the aqueous cleavage of the Si-O bond of Si(CH3)(OH)2-OSiH3 (a cluster model of a low-k organosilicate) by HF with H3PO4, 3 further explicit waters, etchant at 1 mol/L, its parts already together, associative path
functional: r²SCAN-D4/SMD//B3LYP-D4
remark: this method missed its lab check
Gibbs energy of the reactant complex relative to the separated reactants (25 °C): 11.2 kJ/mol

a-Si3N4 slab carrying 4.3 F and 4.3 NH per nm² of surface, etch step (*N)SiF3 + CH3F(g) → *N(CH3) + SiF4(g) (CH3F breaking the last Si-N back bond; once the site has reacted with 2 HF), Si site with initial Si-F bond lengths of 1.57, 1.58 and 1.58 Å and Si-N of 1.67 Å, cleavage of the 1.67 Å bond, 1.16 nm² surface cell
functional: r²SCAN+rVV10
remark: one patch of a glass that a learned potential made; one site of one small amorphous model; the surface is metastable, as it has a lower form
calculated gap of the thin slab with its surface states (before the step): 4.21 eV
calculated gap of the thin slab with its surface states (at the transition state): 0.86 eV

reaction Rh(acac)3* → Rh(CH3C(O)CHC(CH2)O)(acac)2* + H* on Rh(211) precovered with 4.5 Si per nm², 1.78 nm² cell, acac: acetylacetonate
functional: harmonic transition-state theory on r²SCAN+rVV10//rev-vdW-DF2
remark: the same calculation in rev-vdW-DF2 missed its lab check on clean surfaces' barriers; the slab's lower magnetic state isn't used; may be too fast, as any rise to the separated fragments isn't counted
log10 of the forward rate constant in s⁻¹ (200 °C): 8.1
log10 of the forward rate constant in s⁻¹ (300 °C): 8.9
log10 of the forward rate constant in s⁻¹ (400 °C): 9.5
log10 of the reaction probability per collision from the gas (300 °C): 0.0

amorphous oxide of In and Ga in the atomic ratio 1:5, O atom (of a hydroxyl; neighbours Ga at 1.90 Å (which has 4 O), Ga at 2.06 Å (5 O); H at 0.977 Å; 0.98 Å from the defect) at interstitial H (charge +1; as a hydroxyl; nearest metals Ga at 2.4 Å, Ga at 2.6 Å, Ga at 2.9 Å, Ga at 2.9 Å and In at 3.1 Å)
functional: HSE06 on r²SCAN geometries
remark: such values missed their lab check; a learned potential made the glass; includes a lasting rearrangement of the glass
quadrupole coupling C_Q of ¹⁷O: 6.52 MHz
field-gradient asymmetry η: 0.56